r²SCAN+rVV10 predicts that polar orthorhombic (Pca21) ZrO2 with Ce on 6.25% of the cation sites (coherent with the (001) plane of the polar phase at +1% biaxial strain, in its own most stable orientation, one SQS supercell (Zr30Ce2O64)) has an effective coordination number around Ce of 6.7, an average bond length lav of Ce of 2.271 angstrom, an effective coordination number around Zr of 6.7, an average bond length lav of Zr of 2.152 angstrom, an effective coordination number around O of 3.4 and an average bond length lav of O of 2.157 angstrom.